Calculated properties

a-InGaZnO4, Zn atom (bonded to 4 O; 2.72 Å from the defect) at an O vacancy holding one H (charge -1; as H on metal; the missing O was bonded to 1 In, 1 Ga and 1 Zn; nearest metals Ga at 1.8 Å, Zn at 2.1 Å, In at 2.6 Å, Zn at 2.7 Å and Zn at 3.3 Å); r2SCAN meta-GGA (remark: not checked against measurements; a learned potential made the glass; it may ionize in a larger cell; metals trap two of the electrons, and in HSE06 such forms are almost never as stable as charge +1; includes a lasting rearrangement of the glass; without the cell's charged background, about 0.2 eV higher per unit of positive charge; with the core hole its sign may differ); initial-state Zn 1s binding-energy shift (relative to its element's mean in the defect-free film): 0.10 eV; initial-state Zn 1s binding-energy shift (relative to the same atom without the defect): 0.14 eV